{"formula": "Ba₂Ca₂P₂Se", "sg": "I4/mmm", "case": "holes", "xc": "r2SCAN + SOC", "remark": "The undoped crystal's own electrons and holes change the coefficient by 10 μV/K or more up to 10¹⁸ per cm³ at 600 K and up to 10¹⁹ at 900 K, and the second set's often at heavier doping and lower temperature too. Those values, of which some even have their sign reversed, hang on the gap, and on giving electrons and holes the same relaxation time. r2SCAN usually makes a gap too narrow. HSE06 gives these bands a gap of 1.00 eV", "Seebeck coefficient S at T = 900 K and doping concentration 1e+18 cm⁻³ [μV K⁻¹]": -50, "Seebeck coefficient S at T = 900 K and doping concentration 1e+19 cm⁻³ [μV K⁻¹]": 397, "Seebeck coefficient S at T = 900 K and doping concentration 1e+20 cm⁻³ [μV K⁻¹]": 280, "Seebeck coefficient S at T = 900 K and doping concentration 1e+21 cm⁻³ [μV K⁻¹]": 114}
{"formula": "TbCuS2", "sg": "P21/c", "xc": "DFT (r2SCAN)", "remark": "without LO-TO splitting", "maximum zone-center phonon frequency (no LO-TO splitting) [cm⁻¹]": 322}
{"formula": "ordered Hg₀.₅Cd₀.₅Te", "sg": "Pmn2₁", "case": "at 300 K", "xc": "r2SCAN+rVV10", "intragranular κ_lat along the a axis (grain size 100 nm) [W/(m K)]": 0.63, "lattice contribution to the thermal conductivity along b within one grain of size 100 nm [W/(m K)]": 0.48, "κ_L ∥ c (within one 100 nm grain) [W/(m K)]": 0.51}
{"formula": "CuInS₂", "sg": "Pna2₁", "case": "at 300 K", "xc": "DFT (r2SCAN)", "intragranular κ_lat along the a axis (grain size 100 nm) [W/(m K)]": 3.3, "lattice contribution to the thermal conductivity along b within one grain of size 100 nm [W/(m K)]": 3.1, "κ_L ∥ c (within one 100 nm grain) [W/(m K)]": 3.8}